gaseous Sn(O)H⁻, singlet, anion of: hydridooxotin
functional: ωB97X-D3(BJ)
Hirshfeld charge on Sn: -0.11 e
Hirshfeld charge on O: -0.66 e
Hirshfeld charge on H: -0.23 e